Calculated properties

1. non-crystalline Si3N4 with 4.3 surface NH2 and 4.3 surface NH per square nanometer, reaction [C2H3O2]* + Hf(MeCp)2Me2 → Me* + [C2H3O2]Hf(MeCp)2Me (Hf(MeCp)2Me2 = dimethylbis(methylcyclopentadienyl)hafnium) at a full inhibitor layer of acetic acid (bound by AcOH + NH2* → C2H3O2* + NH3; 4.3 per nm²), less one molecule per cell,, at a gas pressure of 10 Pa, in a 1.16 nm² simulation cell: transition-state theory on optB88-vdW//r2SCAN+rVV10 (remark: not checked against measurements; its edge-sharing tetrahedra may be unusually reactive; one patch of a glass that a learned potential made; the slab has a lower form; with estimated vibrations) Arrhenius activation energy of desorption of the gaseous product (250 °C) 0.97 eV, log10 of the rate constant of desorption of the gaseous product in s⁻¹ (250 °C) 9.9
2. AlN(10-10) with coadsorbed OH and H, one on each first-layer Al and N atom, respectively, surface O atom (bonded to Al, and to Si of the adsorbate; level with the adsorbate-free surface's top heavy atom) beside the adsorbed product of the step O-H* + SiMe3(NMe2) → O-SiMe3* + HNMe2, surface concentration Γ = 1.08 nm⁻²: HSE06 ΔSCF on r2SCAN+rVV10 geometries (remark: its lab check passed, but had no case like this; the surface is metastable, as it has a lower form; the product may have lower forms) core-level O 1s binding energy (from the vacuum level of the adsorbate-free surface, calibrated to one measured line) 535.61 eV
3. OH-terminated amorphous HfO2 (6.7 OH nm⁻²), reaction O-H* + SiH3Me → O-SiH2Me* + H2 (SiH3Me = methylsilane), at a gas pressure of 10 Pa, in a 1.19 nm² simulation cell: transition-state theory on ωB97M-V//r2SCAN+rVV10 (remark: r2SCAN+rVV10 missed its lab check on sticking probabilities; one patch of a glass that a learned potential made; other bonds change too) Arrhenius activation energy of the reaction from the adsorbed state (250 °C) 0.84 eV, log10 of the rate constant of the reaction from the adsorbed state in s⁻¹ (250 °C) 3.0, log10 of the reverse rate constant in s⁻¹ (250 °C) 1.0, log10 of the reaction probability per collision (250 °C) -7.3
4. a-In-Zn-O (cation ratio In:Zn = 1:3), Zn atom (bonded to 4 O at 1.92 to 2.08 Å), sample 1, generated by quenching, no defect introduced: r2SCAN with semicore states (remark: such values missed their lab check; a learned potential made the glass) quadrupole coupling C_Q of ⁶⁷Zn 24.2 MHz
5. α-cristobalite SiO2(101) with 4.9 single silanols per nm², etch step (*CH2)SiF2(CH3) + HF(g) + NH3(g) → *CH3 + NH3(g) + SiF3(CH3)(g) (HF breaking the last Si-C back bond, with NH3 as the proton's relay), 1.63 nm² cell: HSE06-D3(BJ)//r2SCAN+rVV10 with a CCSD(T) cluster correction (remark: r2SCAN+rVV10 missed its lab check on barriers; a higher saddle may lie on the way; the saddle covers only a later part of the step) transition-state energy (relative to the separated reactants) 0.29 eV
6. (001)-oriented freestanding β-Ga2O3 (C2/m) film 6 cation layers thick, hkl for a 12.2 × 3.0 × 5.8 Å cell, 2×1 in-plane cell, +1 NH3 per face per 37 Å²: one-shot HSE06 on r2SCAN+rVV10 orbitals and geometries (remark: this method missed its lab check; sensitive to the arrangement of H; the k-mesh can miss a band edge) ionisation energy (from the bulk band edge, mean of both faces) 7.55 eV
7. gas-phase reaction WF4(OH)2 → WF4(OH) + OH: a collision-limit estimate on CCSD(T)//PBE0-D3(BJ) (remark: not checked against measurements) log10 of an upper bound on the high-pressure rate constant in s⁻¹ (200 °C) -22.9, log10 of an upper bound on the high-pressure rate constant in s⁻¹ (300 °C) -15.8, log10 of an upper bound on the high-pressure rate constant in s⁻¹ (400 °C) -10.8
8. polar orthorhombic Hf0.5Zr0.5O2 (space group 29) with cation-site Eu at 6.25% and compensating O vacancies on 1.56% of the O sublattice, stress-free, Hf15Zr15Eu2O63 SQS supercell, one configuration: r2SCAN+rVV10 effective coordination number of O 3.4, mean bond length of O 2.141 Å